First-principles data

r2SCAN+rVV10 gives the etch step (*N)2SiF2 + H2O(g) → (*N)SiF2(OH) + *NH (H2O breaking the Si-N back bond; once the site has reacted with 1 HF) on β-phase Si₃N₄ (10-10) surface functionalized with NH₂ at 4.5 groups/nm² and NH at 4.5 groups/nm² (1.32 nm² slab model) a Si-O distance at the transition state (a bond that the reaction forms) of 1.83 Å, a N-H distance at the transition state (a bond that the reaction forms) of 1.35 Å, a O-H distance at the transition state (a bond that the reaction breaks) of 1.16 Å, a Si-N distance at the transition state (a bond that the reaction breaks) of 2.10 Å and a lower bound on the transition state's imaginary frequency of 895 cm-1.
r2SCAN+rVV10 gives the reaction O-SiMe2(OMe)* + H2O → O-SiMe2(OH)* + MeOH (co-reactant's ligand exchange; following O-H* + SiMe2(OMe)2 → O-SiMe2(OMe)* + MeOH; the grafted Si is bonded to one O of the surface) on α-cristobalite SiO₂(101) slab with 4.9 single Si–OH groups per square nanometer of surface (lateral cell size 1.63 nm²) a Si-O distance at the transition state (a bond that the reaction forms) of 1.84 Å, a H-O distance at the transition state (a bond that the reaction forms, shorter of two) of 1.34 Å, a H-O distance at the transition state (a bond that the reaction forms, longer of two) of 1.46 Å, a O-H distance at the transition state (a bond that the reaction breaks, shorter of two) of 1.04 Å, a O-H distance at the transition state (a bond that the reaction breaks, longer of two) of 1.11 Å and a Si-O distance at the transition state (a bond that the reaction breaks) of 1.96 Å.
r2SCAN+rVV10 gives the etch step (*Si)3SiBr + H2O(g) → (*Si)3Si(OH) + HBr(g) (H2O replacing Br) on Si(111), with one Br on each top Si atom (1.15 nm² cell) a Si-O distance at the transition state (a bond that the reaction forms) of 1.82 Å, a Br-H distance at the transition state (a bond that the reaction forms) of 1.89 Å, a O-H distance at the transition state (a bond that the reaction breaks) of 1.03 Å and a Si-Br distance at the transition state (a bond that the reaction breaks) of 2.84 Å.